Calculated properties

According to PBEsol+D3, SrMgCu2 (space group P4/mmm) has an electronic density of states near the Fermi level (within about 0.4 eV) of 0.449 states/eV per atom. At the DFT-PBEsol level, Li2Nb2FeRuPb2 (space group P-4m2) (2/2 SL) shows a volume per atom of 15.4 Å³ per atom. At the MS-PBEl level, TiCo (space group Pm-3m) (remark: doubtful) shows a net spin moment of 0.44 μ_B/atom. According to WC, CrFePt6 (space group Pmma) (2 + 2 superlattice) (remark: doubtful: it includes the strain energy of another functional's geometry) has a ΔH_f of -0.23 eV/atom. At the DFT-HSE06 level, Ga2AlInPAs3 (space group Pm) (3 + 3 superlattice) shows a harmonic average of the effective mass of holes over crystal directions of 0.213 m_e. According to DFT-PBEsol, Cd4CoCu3 (space group P4/mmm) has a volume per atom of 15.2 Å³ per atom. According to SCAN, orthorhombic Cu2GeSe3 (remark: doubtful: it includes the strain energy of another functional's geometry) has a ΔH_f of -0.27 eV/atom. As measured, it has a formation enthalpy of -173.9 kJ/mol (298 K, EMF). According to DFT-r2SCAN, CsGdSeS (space group P2/m) (1 + 1 superlattice) (remark: doubtful) has an effective mass of electrons of 0.45 m_e.